r²SCAN gives NaGaBr2F2 [Cmcm] a formation energy per atom of -2.1 eV atom⁻¹.
In experiments on Cr2Al (I4/mmm), the ordered moment is 0.9 μB (for Cr, neutron diffraction). r²SCAN gives Cr2Al [I4/mmm] a largest atomic magnetic moment of 2.38 μB, a μ0M of 0.00 T, a magnitude of the spin polarization at the Fermi level of 0.0 % and an E(lowest non-FM order) − E(FM) of -279 meV per magnetic atom.
PBE predicts that BaGdCuTe3 [Cmcm] has a net magnetic moment μ of 0.0 μ_B/atom.
r2SCAN+rVV10 gives ZnIn2Br4 [P21] a volume per atom of 32 Å3/atom.
r2SCAN+U predicts that FeCrTeO6 [P-421m] has a largest atomic magnetic moment of 4.01 μB, a μ0M of 0.00 T and an E(lowest non-FM order) − E(FM) of -52 meV per magnetic atom.
r²SCAN predicts that Mo2ZnN [P-6m2] has a G of 103 GPa and a modulus of elasticity in tension of 269 GPa.
PBE gives Cu3Be7B2 [R3m] a volume per atom of 8 Å3/atom.
a learned potential, on a structure that the potential relaxed and DFT didn't predicts that Li2Cu5Si3 [R-3m] has a volume of the MLFF-optimized structure without DFT optimization of 12.74 Å3/atom, a MLFF formation energy E_form of the MLFF-optimised structure without DFT re-optimisation of -0.078 eV atom⁻¹ and a MLIP energy above competing phases (MLIP-relaxed structure, no DFT relaxation) of 83 meV atom⁻¹.
PBE gives Rb2LiNdH5 [P4/nmm] a volume per atom of 18 Å3/atom.
r2SCAN+rVV10 predicts that lutetium oxychloride [P213] has a volume per atom of 17 Å3/atom.
r²SCAN predicts that LuOsIrB2 [C2/c] has a computed bandgap of 0.0 eV.
r2SCAN+D4 predicts that Sb6Te7Se2 [P-3m1] has a volume per atom of 32 Å3/atom.
r2SCAN+rVV10 predicts that CuCl4 [P-1] has a computed bandgap of 1.1 eV.
PBE gives Cs4TiTe4 [P-421c] a computed bandgap of 1.6 eV.
PBE gives YPt2Si2 [P4/nmm] a bulk modulus of 154 GPa.
r²SCAN predicts that TaMoC [P21212] has a formation energy per atom of -0.4 eV atom⁻¹.
HSE06 predicts that Ca4MnO5 [R-3m] has a computed direct gap Eg^dir of 4.31 eV and a mass density of 3.73 g/cm3.
r²SCAN predicts that Sr2Fe3As4 [Ccce] has a net magnetic moment μ of 0.3 μ_B/atom.
r²SCAN predicts that NaGeP [P213] has a volume per atom of 21 Å3/atom.
PBE gives Ta2ReNi2 [I4/mmm] a formation energy per atom of -0.4 eV atom⁻¹.
PBE gives LuBO3 [Pnma] a net magnetic moment μ of 0.0 μ_B/atom.
r²SCAN gives LiEu2N [P-3m1] a volume per atom of 25 Å3/atom.
r²SCAN predicts that Co5Be2P [I4/mmm] has a net magnetic moment μ of 0.7 μ_B/atom.
a test of r2SCAN's magnetic order (no splitting calculated) predicts that CaIrO4 [P21/c] has a mean altermagnetic spin-splitting energy calculated with the HSE06 hybrid functional of 0.000 eV.
r²SCAN gives PdZnAs [P-62m] a mass density of 8.23 g/cm3, an energy above the lowest-energy combination of other phases of 335 meV atom⁻¹, a cohesive energy of 2.92 eV atom⁻¹ and a total density of states (TDOS) at EF of 0.40 per eV per atom.
HSE06 gives Y2CF2 [R-3m] a computed direct gap Eg^dir of 1.99 eV.
r2SCAN+U predicts that Ni9O10 [P-1] has a total density of states (TDOS) at EF of 0.11 per eV per atom.
r2SCAN+rVV10 predicts that K2MgI4 [Cmmm] has a volume per atom of 45 Å3/atom.
r²SCAN predicts that CaMnCoB6 [Imm2] has a G of 153.9 GPa and a modulus of elasticity in tension of 366 GPa.
PBE predicts that ZrW3C4 [P63/mmc] has a volume per atom of 11 Å3/atom.
r²SCAN gives TiAu4ZnGa2 [P4/mmm] a G of 19 GPa and a modulus of elasticity in tension of 55 GPa.
r2SCAN+rVV10 predicts that TiTeI [P21/m] has a mass density of 5.57 g/cm3 and a total density of states (TDOS) at EF of 0.214 per eV per atom.